First-principles data

1. Sc3Si [Pnma], neutral scandium vacancy (3-fold site), 32 atoms per supercell: r²SCAN density of states within about 0.4 eV of the Fermi energy 1.116 states/eV per atom
2. Nb4ZnAlC2 [P-6m2]: WC density of states within about 0.4 eV of the Fermi energy 0.445 states/eV per atom
3. Ir2PtAl3 [P4/mmm]: HSE density of states within about 0.4 eV of the Fermi energy 0.163 states/eV per atom
4. CaRuFeSi2 [I-4m2], iron-site molybdenum, substitution level 1/5: HSEsol density of states within about 0.4 eV of the Fermi energy 0.440 states/eV per atom
5. Nb2FeZn [Cmmm]: r²SCAN density of states within about 0.4 eV of the Fermi energy 0.847 states/eV per atom
6. Al3B4N6As [R3m], nitrogen-site phosphorus (site 1 of 6), dopant: P, 16.7%: r²SCAN density of states within about 0.4 eV of the Fermi energy 0.037 states/eV per atom
7. Al4B4N7P [Pm], Si substituting for B (site 3 of 4), 12.5% Si: GGA-PBEsol density of states within about 0.4 eV of the Fermi energy 0.078 states/eV per atom
8. Sc2IrCo [P4/mmm], Y substituting for Sc, 1 in 16: r²SCAN density of states within about 0.4 eV of the Fermi energy 0.390 states/eV per atom, spin polarization P close to the Fermi level 1.00 %, total spin magnetic moment of the cell 3.134 Bohr magnetons, maximum site-projected spin moment 1.263 Bohr magnetons
9. Hf3Rh2In3 [P-62m]: vdW-DF-C09 density of states within about 0.4 eV of the Fermi energy 0.465 states/eV per atom
10. Mg2Pt9Ag [P4/mmm], magnesium-site lithium, substitution level 1/4: rev-vdW-DF2 density of states within about 0.4 eV of the Fermi energy 0.780 states/eV per atom
11. Ge2Si2C [Imm2], Al substituting for Si (site 1 of 4), 1 in 20: HSE density of states within about 0.4 eV of the Fermi energy 0.075 states/eV per atom
12. Ge3C2 [Imm2]: GGA-PBEsol (remark: doubtful: it relaxed to a cell whose proportions differ from the given one's by over 8%) density of states within about 0.4 eV of the Fermi energy 0.099 states/eV per atom
13. RhBiS2 [R-3m], neutral bismuth-on-sulfur antisite defect, 28 atoms per supercell: r²SCAN (remark: doubtful) density of states within about 0.4 eV of the Fermi energy 0.337 states/eV per atom
14. Si7C5Ge2 [Imm2], neutral silicon self-interstitial, 28 atoms per supercell: r2SCAN+SOC density of states within about 0.4 eV of the Fermi energy 0.116 states/eV per atom
15. Mg4Y5Zn [P4/mmm]: TM density of states within about 0.4 eV of the Fermi energy 1.006 states/eV per atom
16. HfZr2ZnP [Cmc21]: rVV10+SOC (remark: doubtful: it relaxed to a cell whose proportions differ from the given one's by over 8%) density of states within about 0.4 eV of the Fermi energy 0.806 states/eV per atom
17. ZrAuGa [P3m1]: GGA-PBEsol density of states within about 0.4 eV of the Fermi energy 0.353 states/eV per atom
18. Zr6NO [R-3]: r2SCAN+rVV10 density of states within about 0.4 eV of the Fermi energy 0.631 states/eV per atom
19. Sr2CaAl9 [R-3m], neutral Al vacancy (site 3 of 3), 48-atom cell: HSE density of states within about 0.4 eV of the Fermi energy 0.343 states/eV per atom
20. ZrPd5Ga [P4/mmm], neutral Pd vacancy (12-fold site), 28-atom cell: WC density of states within about 0.4 eV of the Fermi energy 0.206 states/eV per atom
21. W3CrCN3 [P3m1], neutral nitrogen self-interstitial, 32 atoms per supercell: HSE density of states within about 0.4 eV of the Fermi energy 0.325 states/eV per atom
22. Sn2Ge5 [P-1]: r2SCAN+D3(BJ)+SOC density of states within about 0.4 eV of the Fermi energy 0.057 states/eV per atom
23. ZrScAl6 [Fm-3m]: DFT-LDA density of states within about 0.4 eV of the Fermi energy 0.345 states/eV per atom
24. Fe2Al3Si [Fd-3m], iron-site tin, substitution level 1/8: mTASK density of states within about 0.4 eV of the Fermi energy 0.414 states/eV per atom